HSE06+D3(BJ) predicts that monoclinic At2La2SSe [Cm] has an energy of mixing from LaSAt and LaSeAt in the R-3m structure of 12.63 meV/atom. DFT-r2SCAN predicts that tetragonal Rh-Cu-Ni compound Rh3CuNi4 [P4/mmm] has a volume of 12 Å³ per atom. r2SCAN+rVV10 gives rhombohedral HgPb3STe3 [R3m] a mean electron mass of 0.42 electron masses. DFT-r2SCAN predicts that monoclinic AsBi2SbY4 [P2/m] (using the Sc4AsSbBi2 cell parameters) has a lowest optical phonon at the zone centre (negative if imaginary) of 65.89 cm⁻¹.